{"formula": "beta-Ga2O3", "sg": "#12", "case": "Tc atom occupying a Ga lattice site, q = +2, S = 1, 6-coordinate Ga site, mean Ga–O distance 2.00 Å, near-C1 symmetry", "xc": "r2SCAN on HSE06 geometries", "total spin population on the Ga atoms [electrons]": 0.06, "total spin population on the O atoms [electrons]": 0.37, "total spin population on the Tc atoms [electrons]": 1.56}
{"formula": "hexagonal gallium mononitride", "case": "Hg at the Ga position (Hg_Ga), charge +1, spin 1, about Cs symmetry", "xc": "PBEsol on HSE06 geometries", "total spin population on the Ga atoms [electrons]": 0.02, "total spin population on the Hg atoms [electrons]": 0.14, "total spin population on the N atoms [electrons]": 1.84}
{"formula": "3C-gallium monophosphide", "case": "Pt at the Ga position (Pt_Ga), charge +1, spin 1, about Cs symmetry", "xc": "DD-PBE0 on HSE06 geometries", "remark": "the ground state is unsure", "total spin population on the Ga atoms [electrons]": 0.28, "total spin population on the P atoms [electrons]": 1.16, "total spin population on the Pt atoms [electrons]": 0.56}